Simulation summary

1. splitting of Si(OH)F2-OH at its Si-O bond by HF with water as the solvent, microsolvated by 3 extra waters, 1 mol/L etchant, associative route: r2SCAN-D4/SMD//B3LYP-D4 (remark: this method missed its lab check; the vibrations don't confirm a saddle) Gibbs energy ΔG of the Si–O bond-breaking transition state TS3 at 25 °C referenced to infinitely separated reactants 20.3 kJ mol⁻¹